In-As bond oxidation in an aqueous medium with H2O2 as the oxidizing agent (InAs represented by an In(OH)2(H2O)-AsH2 cluster), 4 additional explicit water molecules, 1 M etchant, stepwise oxidation | ωB97M-V/C-PCM//B3LYP-D4 (remark: this method missed its lab check; the vibrations don't confirm a saddle; includes the metal's uptake of water; the metal may hold too few waters) | Gibbs free energy of TS3 (In-As bond cleavage) relative to the separated reactants at 25 °C -272.6 kJ mol⁻¹
Nb_Si in NbSi2(10-12) (Si termination, depth 0.4 Å) | r2SCAN+rVV10 on rescaled rev-vdW-DF2 geometries (remark: the same calculation in rev-vdW-DF2 missed its lab check on pure metals) | Nb_Si defect formation energy with chemical potentials from solid Nb and solid Si 1.60 eV | energy of the impurity at this site relative to the same kind of site 4.1 Å deep (negative means more stable here) -0.27 eV
Ga vacancy near the Al2O3/In0.5Ga0.5As(001) (As-terminated) interface, 5.4 Å into the In0.5Ga0.5As from interface 1, the upper As-terminated (001) face of In0.5Ga0.5As against Al2O3, at a site bonded to 4 As, Fermi level at the VBM of In0.5Ga0.5As, against α-Ga | DFT-r2SCAN (remark: one site in one model; not checked against measurements) | defect formation energy E_f for q = -2 3.47 eV | defect formation energy E_f for q = -3 3.82 eV
low-cristobalite SiO2 (101) facet terminated by single silanols at 4.9/nm², C atom (in C7H9O3Ru; bonded to 3 C and Ru) of the adsorbed product of the step O-Ru(EtCp)* + O3 → O-Ru(EtCpO3)* (earlier: Ru(EtCp)(dmpd) binds at O-H and loses dmpd as Hdmpd; dmpd = 2,4-dimethylpentadienyl), at a coverage of 0.61/nm² | r2SCAN on r2SCAN+rVV10 geometries (remark: the product may have lower forms) | Bader atomic charge q(C) in the electronic ground state -0.06 e | q_Bader(C) with the core hole (hole charge included) -1.06 e | number of electrons gained by the adsorbate on core-hole formation from Bader analysis, which overestimates the charge transfer 0.21
hexagonal GeO2, Hf replacing Ge (HfGe), charge +1, spin 1/2, about C1 symmetry, nucleus: Ge with 4 O at 1.73 to 1.76 Å, 3.59 Å from the atom with the most spin | DFT-HSE06 (remark: the isotropic part lacks core polarization) | isotropic component of the germanium-73 hyperfine tensor 1.26 MHz | anisotropic ⁷³Ge hyperfine coupling constant b (A∥ = a + 2b) -0.06 MHz
Cl transport along the (10-12)/[1-210] symmetric tilt grain boundary in hexagonal close-packed Ru | RPBE (remark: the same calculation in r2SCAN missed its lab check) | activation energy for diffusion along [1-210] (including any defect formation energy) 1.92 eV | activation energy for diffusion along [10-1-1] (including any defect formation energy) 3.22 eV | activation energy difference relative to bulk diffusion, along the easiest direction -1.90 eV | Qgb − Qv + E_seg (minimum over directions, E_seg < 0 for segregation) -2.81 eV
aqueous cleavage of the Ti-N bond of Ti(OOH)(OH)2-NHTi(OH)3 (a cluster model of titanium nitride in peroxide) by acid hydrolysis with H3O⁺, 3 extra explicit H2O, [etchant] = 1 M, hydrolysis pathway | ωB97M-V/SMD//B3LYP-D4 (remark: this method missed its lab check; the change with temperature is unreliable; the metal has fewer neighbors than in many solids, so may react far more easily than its film; the metal may hold too few waters; ωB97M-V's barriers on metals are below measured ones; forms with a further bridge, which can be much lower, were left out) | Gibbs energy of activation at 80 °C taken as the largest increase from the reactants or any preceding minimum 23.6 kJ mol⁻¹ | log10(k_Eyring/s⁻¹) per bond at 80 °C with 1 mol/L etchant 9.4 | Gibbs energy of activation at 160 °C taken as the largest increase from the reactants or any preceding minimum 23.7 kJ mol⁻¹ | log10(k_Eyring/s⁻¹) per bond at 160 °C with 1 mol/L etchant 10.1
Ge-I, Mn at an interstitial site (Mn_{i}), at the measured lattice, charge +2, spin 5/2, about Td symmetry, nucleus: Ge with 4 Ge at 2.44 to 2.45 Å, 4.71 Å from the atom with the most spin, mean of 12 alike | DFT-HSE06 | N↑ − N↓ in the atom's Voronoi cell 0.006 electrons | s-orbital spin population in the atom's PAW sphere 0.001 electrons | p-projected spin magnetization within the atom's PAW sphere 0.002 electrons
Ta at the grain boundary of a Σ5 (001) twist bicrystal of fcc Cu, occupying Cu lattice sites, 3.13 solutes per nm² | PBEsol + Landauer transport (remark: the same calculation in r2SCAN missed its lab check on pure metals' clean boundaries; may not be converged) | additional specific resistance due to the solute 0.861 fΩ m² | area-normalized resistance 1.02 fΩ m² | mean electron reflection probability 53.2 % | area-normalized Landauer conductance 0.5205 ×10¹⁵ S/m²
amorphous InGaO_x (In/Ga = 1/1), In atom (bonded to 4 O; 2.45 Å from the defect) at interstitial H (charge +1; as a hydroxyl; nearest metals In at 2.4 Å, Ga at 2.4 Å, Ga at 2.5 Å, In at 2.6 Å and In at 3.8 Å) | LAK on r2SCAN geometries (remark: such values missed their lab check, which had only other elements; a learned potential made the glass) | nuclear quadrupole interaction constant C_Q(¹¹⁵In) -223 MHz
amorphous InZnO_x (In/Zn = 1/3), Zn atom (bonded to 3 O; to 4 O without the defect; 3.00 Å from the defect) at an O vacancy holding two H (charge +2; as one H on metal and a hydroxyl; the missing O was bonded to 1 In and 3 Zn; nearest metals In at 1.9 Å, Zn at 2.2 Å, Zn at 2.2 Å, Zn at 2.3 Å and In at 3.3 Å) | LAK on r2SCAN geometries (remark: such values missed their lab check; a learned potential made the glass) | zinc-67 quadrupolar coupling C_Q 42.8 MHz
aminated m-HfO2(001) surface, with 3.8 nm⁻² bridging NH2 and 3.8 nm⁻² bridging OH, one impact of a neutral 25 eV Ar atom, incidence along the normal, b = 1.90 Å to H at height 1.2 Å above the top and b = 1.82 Å to N at height 0.4 Å above the top, aimed 0.1 Å from the highest Hf atom, slab at 0 K, depths referenced to the host's highest atom, positive below, negative above | r2SCAN molecular dynamics (remark: one trajectory, not a mean) | kinetic energy of the projectile at t = 37.6 fs 7.96 eV | kinetic energy of the projectile at t = 46.6 fs 12.00 eV | kinetic energy of the projectile at t = 55.6 fs 12.39 eV | kinetic energy of the projectile at t = 64.6 fs 12.46 eV | kinetic energy of the projectile at t = 73.6 fs 12.48 eV | kinetic energy of the projectile at t = 82 fs 12.47 eV
interstitial H in amorphous SnO2, 156-atom sample no. 6 | DFT-HSE06 (remark: a learned potential made the glass; the activation energy is too high, to judge by measurements on In-Ga-Zn oxides) | macroscopic migration barrier, highest saddle on the easiest long-range path minus deepest-site energy, q = +1 1.42 eV
HfZrO4 (space group Pc), Sc on Hf's site next to Y on Zr's site, polar orthorhombic phase, Hf and Zr in alternate (001) planes, charge -1, spin 1/2, about C1 symmetry, nucleus: O with 2 Hf at 2.04 to 2.24 Å and 1 Zr at 2.18 Å, 2.45 Å from the atom with the most spin | PBEsol on HSE06 geometries (remark: this charge is never the stable one) | Fermi contact hyperfine coupling a_iso of ¹⁷O -17.6 MHz | axial component of the ¹⁷O hyperfine tensor, (A∥ − A_iso)/2 -31.5 MHz | ¹⁷O CQ -2.87 MHz | N↑ − N↓ in the atom's Voronoi cell 0.202 electrons
single Si atom on a pristine freestanding 1H-WSe2 monolayer | RPBE-D3(0) on r2SCAN+rVV10 geometries (remark: r2SCAN+rVV10 missed the one such barrier measured; bonds of the sheet break open; new bonds form within the sheet; partly strain, at r2SCAN+rVV10's lattice constant) | energy of the membrane-crossing transition state relative to the separated atom and sheet 0.42 eV
WSe2 multilayer (5 layers, AbA/BcB/AbA/BaB/CbC stacking, bottom to top), stacking notation starts at the bottom, capitals mark anions | rev-vdW-DF2 (remark: not checked against measurements; sensitive to the choice of valence shells) | layer-layer binding energy per vdW interface 22.64 meV/Å²
a-AlOF, ligand transfer F* + AlH(CH3)2 → H* + AlF(CH3)2, which hands H to a top Al atom (originally bonded to 4 F and 2 O), 1.39 nm² supercell | r2SCAN+rVV10 (remark: one site of one small amorphous model; the ligand ends on another atom; the starting site has a lower form) | H-Al distance after reaction between the atoms meant to be bonded 2.64 Å
monoclinic ZrO2, Cl-Ca pair (ClO–CaZr), charge -2, spin 1/2, on the O site with 3 Zr at a mean 2.09 Å, about C1 symmetry, nucleus: Zr with 7 O at 2.06 to 2.29 Å, 5.56 Å from the atom with the most spin | DD-PBE0 on HSE06 geometries | N↑ − N↓ in the atom's Voronoi cell 0.005 electrons
polar orthorhombic (Pca21) ZrO2 with Sc on 3.12% of the cation sites and H on 1.56% of the anion sites, zero external stress, single Zr31ScO63H SQS cell, concerted ferroelectric switching via tetragonal geometry | r2SCAN+rVV10 | volume per cation site (TS) 33.89 Å3 | calculated bandgap (at the transition state) 4.54 eV
amorphous GaZnO_x (Ga/Zn = 1/2), Zn atom (bonded to 4 O; 3.78 Å from the defect) at an O vacancy holding one H (charge -1; as H on metal; the missing O was bonded to 2 Ga and 1 Zn; nearest metals Zn at 1.8 Å, Ga at 1.9 Å, Ga at 2.1 Å, Zn at 2.7 Å and Ga at 3.4 Å) | HSE06 on r2SCAN geometries (remark: such values missed their lab check; a learned potential made the glass; metals trap two of the electrons, and in HSE06 such forms are almost never as stable as charge +1) | zinc-67 quadrupolar coupling C_Q 38.0 MHz
transition state for diffusion of S into the Si-terminated tetragonal WSi2(112) surface, S coverage 1.2 atoms/nm², between the most stable subsurface sites at depths of up to 2.15 Å and 2.15–4.3 Å | rev-vdW-DF2 (remark: the saddle leads to a state with a displaced host atom) | S vibrational frequency (lower of two transverse modes, frozen lattice) 404 1/cm | frozen-host vibration frequency of the sulfur atom for the harder of its two modes transverse to the path 548 1/cm
SiO2 on InGaZnO4 (both amorphous), O atom (bonded to 1 H at 1.00 Å, 1 Ga at 1.86 Å and 2 Zn at 2.13 to 2.28 Å; bonded to the added H; 6.8 Å into the amorphous InGaZnO4 from the interface) at W on Ga's site with added H (charge +4; 6.8 Å into the amorphous InGaZnO4 from the interface) in a stack | HSE06 ΔSCF (remark: atoms' shifts narrowly missed their lab check; one small model of the interface; includes a wider rearrangement of the stack; an unsure alignment) | change in the same atom's O 1s binding energy on introducing the defect 2.61 eV
Al(CH3)3(ads) on (Al,Ir)-terminated IrAl(110) with CH2CHCH2(ads) already present at 2.9 nm⁻², supercell area of 1.02 nm² | rev-vdW-DF2 (remark: this method missed its lab check on clean surfaces; a bond is so stretched that an adsorbate may be little more than its pieces; an adsorbed state may be short-lived; it may split as it lands) | adsorption energy ΔE_ads (exothermic negative) -1.51 eV | ΔE_ads relative to the clean surface (positive = weaker adsorption) 0.31 eV
zinc-blende ZnS (space group F-43m), P on S's site, net spin 0 μB at charge +3 and 1 μB at charge +2 | DD-r2SCAN (remark: it has rearranged away from the named sites; one charge is never the lowest (negative U)) | mass-weighted lattice relaxation ΔQ between the +3 and +2 charge states 8.37 amu^½ Å | maximum atomic displacement between charge states +3 and +2 0.69 Å
near-interfacial V_O center in the Al2O3 (amorphous)/β-Ga2O3(-201) stack, site in the amorphous Al2O3 film, 3.7 Å off interface 1, CN = 3 (Al) | DFT-HSE06 (remark: one site in one model; a metastable level; this method missed its lab check) | (+1/0) charge-state transition level above the valence-band edge of β-Ga2O3 4.08 eV | transition level below conduction band of β-Ga2O3 (+1/0) 0.11 eV | trap energy ET − EV for the +1/0 transition, with respect to the a-Al2O3 valence band 3.41 eV | energy from the +1/0 transition level up to the amorphous Al2O3 CBM 2.03 eV
reaction HfCp2(NH)Cl* → HfCp2(NH)* + Cl* on Hf/N-terminated HfN(100) | harmonic transition-state theory on RPBE//rev-vdW-DF2 | log10 of the forward rate coefficient in s⁻¹ at 200 °C 11.2 | log10 of the forward rate coefficient in s⁻¹ at 300 °C 11.4 | log10 of the forward rate coefficient in s⁻¹ at 400 °C 11.6
interstitial H near the interface of amorphous Al2O3 on bixbyite In2O3(001), 1.2 Å into the amorphous Al2O3 from interface 1, bonded to 1 O at charge +1, bonded to 2 In at charge -1 | DFT-HSE06 (remark: one site in one model; one charge is only metastable; this method missed its lab check) | ε(+1/0) above EV of bixbyite In2O3 5.83 eV | transition level below conduction band of bixbyite In2O3 (+1/0) -3.23 eV | trap energy ET − EV for the +1/0 transition, with respect to the a-Al2O3 valence band 5.96 eV | energy from the +1/0 transition level up to the amorphous Al2O3 CBM -0.52 eV
amorphous InGaO_x (In/Ga = 1/2), O atom (bonded to 3 In; 4.00 Å from the defect) at interstitial H (charge -1; as H on metal; nearest metals Ga at 1.7 Å, In at 1.9 Å, Ga at 3.1 Å, Ga at 3.2 Å and In at 3.2 Å) | DFT-r2SCAN (remark: not checked against measurements; a learned potential made the glass; usually not the lowest form at this charge; includes a lasting rearrangement of the glass; without the cell's charged background, about 0.2 eV higher per unit of positive charge; with the core hole its sign may differ) | O 1s BE shift (initial state only) vs. mean O BE of the defect-free film -0.50 eV | initial-state O 1s core-level binding energy shift relative to the same atom in the defect-free structure -0.17 eV
reaction Co(Me-amd)2* → Co(CH3NC(CH3)NCH2)(Me-amd)* + H* on Co/Si-terminated CoSi(100) precovered with 20.5 Co per nm², 1.56 nm² cell, Me-amd: N,N'-dimethylacetamidinate | RPBE//rev-vdW-DF2 (remark: may include the slab's own magnetism; the clean surface was searched harder than the layer; it binds differently on the clean surface) | ETS(covered) − ETS(clean), both relative to the gas phase -0.21 eV
the reaction CH2CH* → CH2C* + H* on Al/Ru-terminated RuAl(110) | RPBE//rev-vdW-DF2 | forward activation barrier from the adsorbed reactant 0.41 eV
alpha-Al2O3 (space group R-3c), Si-Ca pair (SiAl–CaAl), charge -1, spin 1/2, about C1 symmetry, nucleus: O with 1 Si at 1.75 Å and 3 Al at 1.87 to 2.15 Å, 1.75 Å from the atom with the most spin | DD-PBE0 on HSE06 geometries (remark: this charge is never the stable one) | Fermi contact hyperfine coupling a_iso of ¹⁷O -108 MHz | axial component of the ¹⁷O hyperfine tensor, (A∥ − A_iso)/2 -8.47 MHz | ¹⁷O CQ -3.23 MHz | N↑ − N↓ in the atom's Voronoi cell 0.057 electrons
aqueous cleavage of the Si-N bond of SiCl(OH)2-NHSiH3 (a cluster model of nitride with leftover Cl) by water (helped by NH3), plus 3 explicit H2O, etchant conc. 1 M, proceeding associatively | ωB97M-V/SMD//B3LYP-D4 (remark: this method missed its lab check) | reactant complex (RC) electronic energy relative to infinitely separated reactants -62.8 kJ mol⁻¹ | ΔE_elec of TS1 (Si–O formation, 2 H transfers) vs. separated reactants -19.1 kJ mol⁻¹ | electronic energy of the first intermediate (adduct) relative to the separated reactants -73.1 kJ mol⁻¹ | TS2 electronic energy (H transfer, vs. free reactants) -10.6 kJ mol⁻¹ | Eel(INT2, adduct) − Eel(separated reactants) -73.0 kJ mol⁻¹ | ΔE‡_elec (separated reactants → TS3, Si–N bond rupture with H transfer) -49.1 kJ mol⁻¹